Computed values

With LAK on r²SCAN geometries, we obtain for an O atom (bonded to 3 In and 1 Ga at 1.87 to 2.25 Å) in amorphous In-Ga-Zn oxide (In:Ga:Zn = 10:1:1) (defect-free, quenched sample 1) (remark: such values missed their lab check; a learned potential made the glass) an electric quadrupole coupling constant C_Q of the O-17 nucleus of 1.76 MHz.

With a collision-limit estimate on CCSD(T)//PBE0-D3(BJ), we obtain for the gas-phase reaction SbCl2(NEt2) → SbCl2 + NEt2 (remark: not checked against measurements) a log10 of the upper limit to the high-pressure-limit rate constant (s⁻¹) at 200 °C of -7.1, a log10 of the upper limit to the high-pressure-limit rate constant (s⁻¹) at 300 °C of -2.5 and a log10 of the upper limit to the high-pressure-limit rate constant (s⁻¹) at 400 °C of 0.7.